Calculated properties

Crystal & Space group & Case & Method & Remark & E_form [eV] \\
\hline
In2PSb & Pm & neutral Sb interstitial, 24-atom cell, from the pure elements & OFR2 & doubtful: it includes the strain energy of another functional's geometry & 2.44 \\
Pb7SSe2Te4 & #1 & neutral Pb self-interstitial, supercell size: 28 atoms, reference: pure elements & SCAN+rVV10 & doubtful: it includes the strain energy of another functional's geometry & 2.25 \\
BaSrMgPd & #160 & neutral Pd-on-Sr antisite, supercell size: 28 atoms, reference: pure elements & DFT (LDA) & doubtful: it includes the strain energy of another functional's geometry & 1.02 \\
Sr2AuSb & P4/mmm & neutral Au interstitial, 32-atom cell, from the pure elements & DFT-PBEsol & - & 0.15 \\
Mg3Cd3S4Te2 & #8 & neutral vacant Te site (next to 3 Cd and 1 Mg), supercell size: 36 atoms, reference: pure elements & r2SCAN+D3(BJ) & doubtful: it includes the strain energy of another functional's geometry & 2.10 \\
Ta4CrFe3 & #123 & neutral vacant Fe site (site 1 of 2), supercell size: 32 atoms, reference: pure elements & r2SCAN+rVV10 & - & 2.06 \\
SbSeCl & #11 & neutral Se-on-Sb antisite, supercell size: 24 atoms, reference: pure elements & rev-vdW-DF2 & doubtful: it includes the strain energy of another functional's geometry & 1.74 \\
Bi2Sb2S3Te3 & - & neutral vacant S site (next to 1 Bi and 2 Sb) in a sheet, supercell size: 20 atoms, reference: pure elements & DFT-PBEsol & - & 1.18 \\
Ga2Al3BN6 & R3 & neutral Al-on-B antisite, 48-atom cell, from the pure elements & DFT-r2SCAN & - & -1.79 \\
AgNi2GaF8 & #65 & neutral Ag-on-Ni antisite, supercell size: 24 atoms, reference: pure elements & rMS-RPBEl & doubtful: it includes the strain energy of another functional's geometry & 2.13 \\
PtNi4 & #87 & neutral H interstitial, in the nickel-rich limit, using a cell of 30 atoms & DFT-r2SCAN & - & 0.32 \\
Ca3Pd2 & P4/mbm & neutral Ca vacancy (4-fold site), 30-atom cell, Pd-rich & MS0 & doubtful: it includes the strain energy of another functional's geometry & 0.42 \\